Calculated properties

According to r2SCAN, diffusion of Mn along the coincidence interface between Cu(111) and Ti-terminated TiN(111) (matched at 4:3 surface cells, rotated by 30°, TiN strained by -2.4% and -2.4%) (remark: this method missed its lab check; an idealized interface) has an energy of the substitutional Mn above the most stable state of Mn there of 0.00 eV and an energy of the pair of substitutional Mn and a vacancy on Cu sites above the most stable state of Mn there of 0.88 eV.
According to RPBE, Mn diffusion along the Σ9 (221)[1-10] symmetric tilt grain boundary in fcc Cu (remark: the same calculation in r2SCAN missed its lab check) has an energy of the substitutional Mn above the most stable state of Mn there of 0.00 eV, an energy of the pair of substitutional Mn and a vacancy on Cu sites above the most stable state of Mn there of 0.26 eV and an energy of the Mn interstitial or interstitialcy above the most stable state of Mn there of 0.80 eV.
According to r2SCAN, Mn diffusion along the coincidence interface of Cu(111) with Si-terminated 3C-SiC(111) (matched at 13:9 surface cells, rotated by 13.9°, SiC strained by -1.4% and -1.4%) (remark: this method missed its lab check; an idealized interface) has an energy of the substitutional Mn above the most stable state of Mn there of 0.00 eV and an energy of the pair of substitutional Mn and a vacancy on Cu sites above the most stable state of Mn there of 0.90 eV.